When lutetium stannate [#227] is calculated with GGA-PBEsol, the volume is 12 Å³/atom.

We ran GGA-PBE on mercury telluride [#216] and found that its longitudinal speed of sound in a polycrystal is 2.646 km/s, its transverse speed of sound in a polycrystal is 1.327 km/s and its elastic Debye temperature is 133.3 K. When HgTe (F-43m) is measured, the longitudinal speed of sound is 2.76 km/s (298 K) and the Debye temperature is 142.8 K (from elastic constants, limit T to 0 K).

We ran GGA-PBEsol on cubic perovskite lead titanate and found that its shear modulus (Hill average) is 98.77 GPa, its Young's modulus (Hill average) is 252.6 GPa, its elastic constant C11 is 318.1 GPa, its elastic constant C12 is 125.9 GPa and its elastic constant C44 is 100.6 GPa. Measurements on it find a C11 of 234 GPa (cubic paraelectric, 783 K) and a C44 of 62 GPa (cubic paraelectric, 783 K). Measurements on PbTiO3 (P4mm) find a Young's modulus of 81 GPa (298 K).

We ran GGA-PBEsol on HfWSe2Te2 [P2/m] (remark: doubtful: it relaxed to a cell whose proportions differ from the given one's by over 8%) and found that its volume is 24 Å³/atom.

When HgCd3S2Te2 [#156] is calculated with GGA-PBEsol, the volume is 29 Å³/atom.

When Pb5Ge2Si5 [P3m1] (at 6 GPa) is calculated with LDA, the density of states within about 0.4 eV of the Fermi level is 0.349 states/eV per atom.

We ran r²SCAN on HfGe2SiO8 [#35] and found that its energy of formation is -2.5 eV/atom.

We ran GGA-PBEsol on Ga2TeS [#123] (at a pressure of 4 GPa) and found that its volume is 20 Å³/atom.

When vanadium dioxide(R) is calculated with GGA-PBEsol (remark: doubtful: it includes the strain energy of another functional's geometry), the energy of formation is -2.5 eV/atom. Measurements on it find a formation enthalpy of -713 kJ/mol (tetragonal).

When Hf3Al3C5 [#194] (biaxially strained by -2% in the (0001) plane) is calculated with GGA-PBEsol, the density of states within about 0.4 eV of the Fermi level is 0.081 states/eV per atom, the energy relative to the unstrained cell is 15.92 meV/atom and the mean in-plane stress, positive in tension is -11.25 GPa.

When sulfur [#12] (at a pressure of 4.5 GPa) is calculated with LAK (remark: doubtful: it includes the strain energy of another functional's geometry), the enthalpy relative to the P3221 structure is 592.1 meV/atom.

When NbWSe3Te [P3m1] (-1.5% biaxial strain in the (0001) plane) is calculated with r2SCAN+rVV10, the calculated band gap is 0.0 eV.

When PbSiAs2 [#160] (biaxially strained by -1.5% in the (0001) plane) is calculated with PBE+D3(BJ), the lattice constant a is 3.820 Å, the lattice constant c is 26.13 Å, the density is 5.812 g/cm³, the mean distance to the nearest neighbour is 2.470 Å, the shortest distance from As to its first shell of neighbours is 2.336 Å and the longest distance from As to its first shell of neighbours is 2.445 Å.

We ran GGA-PBE on Hf5C2N3 [#166] and found that its energy of formation is -1.5 eV/atom.

We ran r²SCAN on La2IrFeO6 [P21/c] and found that its largest spin moment on one atom is 4.000 μB.

We ran CHGNet 0.3.0 (machine-learned potential) on Ga2AsSb [Pmm2] (-2% biaxial strain in the (001) plane) and found that its energy relative to the unstrained cell is 1.707 meV/atom and its mean in-plane stress, positive in tension is -0.481 GPa.